{"compound": "YIr2Si2", "space_group": "P4/nmm", "method": "r2SCAN+rVV10", "magnetization M [μB/atom]": 0.00}
{"compound": "HfNI", "space_group": "R-3m", "method": "r2SCAN+D4", "magnetization M [μB/atom]": 0.00}